Computed values

La<sub>3</sub>RhSe<sub>2</sub> (I4/mmm, no. 139); PBEsol (remark: without LO-TO splitting); highest Γ-point phonon frequency: 175 cm^-1
CdO<sub>6</sub>TiW (P-31c, no. 163); PBEsol (remark: without LO-TO splitting); highest Γ-point phonon frequency: 783 cm^-1
CoMo<sub>8</sub> (I4/mmm, no. 139); PET-OMat-S (machine-learned potential) (remark: without LO-TO splitting); highest Γ-point phonon frequency: 236 cm^-1
AlBa<sub>4</sub> (I4/m, no. 87); PET-OMAD-S (machine-learned potential) (remark: without LO-TO splitting); highest Γ-point phonon frequency: 182 cm^-1
LiYbTe2 (R-3m); BEEF-vdW (remark: without LO-TO splitting); highest Γ-point phonon frequency: 258 cm^-1
AgFe<sub>2</sub>Ga<sub>3</sub> (P4/mmm, no. 123); HSE06 (remark: doubtful: it relaxed to a cell whose proportions differ from the given one's by over 8%; without LO-TO splitting); highest Γ-point phonon frequency: 211 cm^-1
Nb<sub>6</sub>Re (R-3, no. 148); GFN1-xTB (tight binding) (remark: without LO-TO splitting); highest Γ-point phonon frequency: 182 cm^-1
Al<sub>4</sub>Cr (I4/m, no. 87); PET-OMat-S (machine-learned potential) (remark: without LO-TO splitting); highest Γ-point phonon frequency: 379 cm^-1